{"compound": "pristine α-Al2O3(0001)", "system": "C atom (bonded to O and Co; C-O 1.14 Å, C-Co 1.78 Å; one of 3 alike) of intact adsorbed dicobalt hexacarbonyl tert-butylacetylene, surface coverage 0.73 nm⁻²", "method": "r²SCAN ΔSCF on r²SCAN+rVV10 geometries", "remark": "its lab check passed, but had no case like this; a bond of the surface opens; less sure, as electrons probably drifted into a level that the hole pulls down", "C 1s core-level binding energy (CLBE, from the surface's pre-adsorption vacuum level, aligned to one measured peak) [eV]": 293.15}
{"compound": "amorphous SiO2 with 2.1 OSiMe3 and 2.1 OH per nm²", "system": "C atom (in C7H6O; bonded to 3 C) of reacted benzaldehyde (turned into C8H9O (with CH3 from the slab, on Si)), coverage 0.69 per nm²", "method": "r²SCAN ΔSCF on r²SCAN+rVV10 geometries", "remark": "its lab check passed, but had no case like this; one small patch, and a learned potential made the glass; the surface is metastable, as it has a lower form; other products may be lower", "C 1s core-level binding energy (CLBE, from the surface's pre-adsorption vacuum level, aligned to one measured peak) [eV]": 289.39}
{"compound": "adsorbate-free β-Si3N4(0001)", "system": "C atom (bonded to 3 H and C; C-C 1.51 Å) of intact adsorbed GaEt3, surface coverage 0.67 nm⁻²", "method": "r²SCAN ΔSCF on r²SCAN+rVV10 geometries", "remark": "its lab check passed, but had no case like this; the surface is metastable, as it has a lower form; partly dissociated, with a bond stretched by over 18%; at best metastable, as a reacted form is lower", "C 1s core-level binding energy (CLBE, from the surface's pre-adsorption vacuum level, aligned to one measured peak) [eV]": 291.23}